First-principles data

OH-terminated amorphous Al₂O₃ (7.2 OH nm⁻²), Mo(CO)6 adsorbed on a full inhibitor layer of iodoethane (bound by EtI + H* → C2H5* + HI; 4.5 per nm²), less one molecule per cell,, 1.11 nm² supercell; HSE06-D3(BJ)//r2SCAN+rVV10 (remark: not checked against measurements; one patch of a glass that a learned potential made; the slab has a lower form); adsorption energy for molecular (undissociated) adsorption, negative if favourable: -0.61 eV
low-density amorphous structure of InGaZnO₄ at 4.75 grams per cubic centimetre, Zn atom (bonded to 4 O; 2.56 Å from the defect) at interstitial H (charge -1; as a hydroxyl; nearest metals Zn at 2.6 Å, In at 2.8 Å, In at 2.8 Å, Zn at 2.9 Å and Zn at 3.1 Å); HSE06 on r2SCAN geometries (remark: such values missed their lab check; a learned potential made the glass; it may ionize in a larger cell; metals trap two of the electrons, and in HSE06 such forms are almost never as stable as charge +1); zinc-67 quadrupolar coupling C_Q: -17.3 MHz
elementary step C₂H₂_ad → 2 CH_ad on Rh(111) with a N precoverage of 4.0 × 10¹⁴ atoms/cm², surface cell area 1.01 nm²; optB88-vdW//rev-vdW-DF2 (remark: the same calculation in rev-vdW-DF2 missed its lab check on clean surfaces' barriers; the saddle has no imaginary mode on a rigid slab; DFT didn't follow the whole path); energy barrier for the surface reaction from the adsorbed initial state: 0.75 eV; Ea,rev (from separately adsorbed products): 0.83 eV
aqueous [WO2(C6H5O3)(OH)(H2O)], distorted octahedral, singlet, ligand bound by 1 carbonyl O and 1 phenolic O; ligand, in any protonation state: maltolate; B3LYP-D4/C-PCM with no outer waters; largest harmonic wavenumber: 3822 cm-1
Si₃N₄ on the polar planes of GaN, Si atom (bonded to 4 N at 1.69 to 1.81 Å; 2.9 Å from the defect's centre; 3.2 Å into the amorphous Si3N4 from the interface at the N face (000-1) of GaN) at an N vacancy (charge +1; 5.5 Å into the amorphous Si3N4 from the interface at the Ga face (0001) of GaN) in a stack; HSE06 (remark: one small model of the interface); net charge on Si from ground-state IAO population analysis: 1.45 e
YNiSn (space group Pnma, No. 62), r2SCAN-relaxed structure, b < a < c; HSE06; Fermi velocity averaged over the Fermi surface: 5.66 ×10⁵ m/s
ordered Hf₀.₅Zr₀.₅O₂ (space group Pc, No. 7), Mg-H pair (Mg_Hf–Hᵢ), polar orthorhombic phase, Hf and Zr in alternate (001) planes, charge -1, atom: Mg with 7 O at 2.06 to 2.43 Å, part of the defect; HSE06 ΔSCF on r2SCAN geometries (remark: such values missed their lab check, which had only other elements; the frozen core may make Mg's shifts 10 to 20% too large); Mg 2p core-level shift with respect to Mg_Hf in the -2 charge state: 0.21 eV
OH-terminated amorphous SiO₂ (4.1 OH nm⁻²), reaction O-H* + Hf(NMe2)4 → O-Hf(NMe2)3* + HNMe2 (Hf(NMe2)4 = tetrakis(dimethylamido)hafnium) at a full inhibitor layer of 1,3-dimethylimidazol-2-ylidene (bound by IMe + H* → C5H9N2*; 0.7 per nm²), 1.45 nm² supercell; rev-vdW-DF2//r2SCAN+rVV10 (remark: not checked against measurements; from a constrained structure, not a true saddle; one patch of a glass that a learned potential made; the slab has a lower form); energy of the transition state with respect to the separated reactants: -0.56 eV; activation barrier from the adsorbed state: 0.58 eV
3C-SiC (space group F4̄3m, No. 216), H in an interstitial position (Hᵢ), charge -1, defect conc. 1E20 cm-3, w/o free-carrier scattering; PBEsol (partly with r2SCAN force constants) + T-matrix and Boltzmann transport (remark: the same calculation in r2SCAN missed its lab check on dopants that give free carriers; the defect's scattering is probably a little low); average inverse phonon lifetime due to defects at 2 THz: 0.077 ns⁻¹; average inverse phonon lifetime due to defects at 3 THz: 0.43 ns⁻¹; average inverse phonon lifetime due to defects at 4 THz: 1.6 ns⁻¹; average inverse phonon lifetime due to defects at 6 THz: 24 ns⁻¹; average inverse phonon lifetime due to defects at 8 THz: 100 ns⁻¹; average inverse phonon lifetime due to defects at 12 THz: 26 ns⁻¹
gaseous SrBr, name: strontium monobromide; binary-encounter-Bethe (BEB) theory on Hartree-Fock orbitals with an ωB97M-V threshold (remark: not checked against measurements); total electron-impact ionization cross section Q_ion(50 eV): 10.2 Å²; total electron-impact ionization cross section Q_ion(70 eV): 9.42 Å²; total electron-impact ionization cross section Q_ion(100 eV): 8.24 Å²; total electron-impact ionization cross section Q_ion(200 eV): 5.67 Å²; total electron-impact ionization cross section Q_ion(500 eV): 3.00 Å²; total electron-impact ionization cross section Q_ion(1000 eV): 1.74 Å²
amorphous In-Ga mixed oxide with a molar In-to-Ga ratio of 1:2, O vacancy (charge +1; the missing O was bonded to 1 In and 3 Ga; nearest metals In at 2.0 Å, Ga at 2.1 Å, Ga at 2.2 Å, Ga at 2.4 Å and Ga at 3.1 Å); LAK on r2SCAN geometries (remark: not checked against measurements; a learned potential made the glass; this form is never the stable one in HSE06); In, Ga and H hyperfine-induced ESR width (SD of the full spectrum about its centre): 508.6 mT; rms width of the whole ESR spectrum from In, Ga and H hyperfine coupling with the dominant nucleus omitted: 15.3 mT; PR_spin (fraction of cell, ≈180 atoms): 0.034
Ni5 cluster on W(110), minimum-energy configuration found, non-reacted with the surface; r2SCAN+rVV10 (remark: this method missed its lab check); binding energy per atom relative to isolated adatoms (positive = bound): 0.24 eV; detachment energy of one atom to an isolated adatom: 0.31 eV; E_form per atom (vs. bulk metal): -0.12 eV; Eb/n relative to isolated gas-phase atoms (positive = bound): 4.97 eV; fragmentation energy into adsorbed clusters of 3 and 2 atoms: 0.39 eV
deposition of TiSi₂(s) from TiI₄(g) and 2 Si₂H₆(g), releasing 2 SiI₂(g) and 6 H₂(g); ωB97M-V with measured sublimation enthalpies and rev-vdW-DF2's formation energy of the solid (remark: this method missed its lab check); change in enthalpy on reaction, ΔH, at 298 K: 0.99 eV
Pca2₁ Hf₀.₅Zr₀.₅O₂ with 3.12% Sr on cation sites, compensated by vacancies on 1.56% of O sites, (111) film with εxx = εyy = -2% in the film plane, one quasirandom Zr₁₆Hf₁₅SrO₆₃ supercell, monodomain, index 1 for the long axis, index 3 for the polarization direction relative to fluorite; LDA (remark: not checked against measurements); d33,eff of a clamped film along the film normal: -3.85 pm/V
O-doped (202̄1)[12̄10] symmetric tilt GB in hcp Ru, Ru-site substitution, d = 0.8 Å from the GB plane, GB area per solute 0.72 nm²; r2SCAN (remark: this method missed its lab check); E_seg relative to an interstitial site in bulk Ru (negative if bound): -1.00 eV
monoclinic P21/c Hf₀.₅Zr₀.₅O₂ with 6.25% cation-site Ba doping and 3.12% of O sites vacant for charge compensation, εxx = εyy = +2% referred to the polar phase's (001) plane, this phase's own lowest-energy orientation, one SQS realization, Hf₁₅Zr₁₅Ba₂O₆₂; LDA (remark: not checked against measurements); minimum pseudocubic lattice parameter: 5.092 Å; median of the three pseudocubic lattice parameters: 5.107 Å; largest of the three pseudocubic cell lengths: 5.345 Å
orthorhombic (Pca2_1) Hf₀.₅Zr₀.₅O₂(111) ferroelectric capacitor with N-terminated MoN(0001) electrodes at zero bias, 6 cation layers, ordered cation arrangement, NiAs-type MoN pseudomorphic to the film, single ferroelectric domain, abrupt junctions, P relative to centrosymmetric cubic fluorite; LDA on r2SCAN+rVV10 geometries (remark: not checked against measurements; the electrode is strained by up to 5.4%; an electrode reconstructed); out-of-plane electric field Ez inside the film (negative if antiparallel to P): -1.4 MV/cm
electron-induced loss of a singly charged chlorine cation from gas-phase HfCl₃ leaving neutral HfCl₂ and 2 free electrons; PBE0-D3(BJ)//ωB97X-D3(BJ) (remark: not checked against measurements); thermochemical onset at 0 K: 18.21 eV
gas-phase dissociative ionization e⁻ + AlH2(tBu) → AlH(tBu) + H⁺ + 2 e⁻; CCSD(T)//ωB97X-D3(BJ) (remark: not checked against measurements); thermochemical onset at 0 K: 17.17 eV
Si(100) 2×1 with both atoms of every dimer bearing one Cl, etch step (*Ge)2(*SiCl)SiCl + HCl(g) → (*Ge)2SiCl2 + *SiHCl (HCl breaking the Si-Si dimer bond; Ge in place of two of the site's Si neighbours), 1.18 nm² surface cell; HSE06-D3(BJ)//r2SCAN+rVV10 (remark: not checked against measurements); E_ads before reaction (negative = bound): -0.17 eV; reaction energy with the separated reactants as the zero of energy: -0.13 eV
H₃PO₄ pathway for Si–O cleavage of the SiO_xN_y model cluster Si(NHSiH₃)₂(OH)-OSiH₃ in water, extra explicit waters: 3, etchant: 1 M, mechanism: associative; LC-ωPBE-D3(BJ)/SMD//B3LYP-D4 (remark: this method missed its lab check); free energy of the pre-reaction complex with respect to the isolated reactants at 25 °C: 18.0 kJ mol⁻¹; first transition-state free energy referenced to the reactants at infinite separation (silicon–oxygen bond formation, 25 °C): 46.4 kJ mol⁻¹; ΔG(INT1, adduct) at 25 °C relative to separated reactants: 6.0 kJ mol⁻¹; G_rel of the 2nd TS (H transfer, 25 °C, reference: reactants at infinite separation): 16.5 kJ mol⁻¹; Gibbs free energy change from the separated reactants to the second intermediate, an adduct, at 25 °C: -4.4 kJ mol⁻¹; TS3 free energy referenced to the free reactants (Si-O bond making, 25 °C): 39.0 kJ mol⁻¹
polar orthorhombic ZrO₂, Ru-on-Zr substitution (RuZr); HSE06 (remark: less sure for a partly filled d or f shell; the host's gap may be too narrow); charge-state transition level (−1/−2) referenced to the VBM: 3.82 eV; charge-state transition level (−1/−2) under the CBM: 1.71 eV; charge-state transition level (−2/−4) referenced to the VBM: 4.52 eV; charge-state transition level (−2/−4) under the CBM: 1.01 eV
zinc-blende Ge₀.₅Si₀.₅ (space group F4̄3m, No. 216), Fe in an interstitial position (Feᵢ), ordered host lattice, charge-neutral defect, N↑ − N↓ = 2; HSE06 (remark: from a small supercell, whose images affect the defect strongly); on-site IFC of Fe (isotropic): 4.8 eV/Å²
breakdown of CH₃N(C)CH₂CH₂N(C)CH₂ already adsorbed on Al/Co-terminated CoAl(110) into CH₃N(C)CH₂CH₂NC* and CH₂*; optB88-vdW//rev-vdW-DF2 (remark: not checked against measurements); energy of reaction with all species adsorbed separately: -0.47 eV